{"formula": "CaLa2YCo", "sg": "#123", "xc": "r²SCAN", "DOS(E_F) [per eV per atom]": 1.24}
{"formula": "W2Ir9Pd", "sg": "#123", "xc": "r²SCAN", "DOS(E_F) [per eV per atom]": 0.56}
{"formula": "MnCoSb", "sg": "#129", "xc": "r²SCAN", "DOS(E_F) [per eV per atom]": 0.35}
{"formula": "FeCo5", "sg": "#189", "xc": "r²SCAN", "DOS(E_F) [per eV per atom]": 1.13}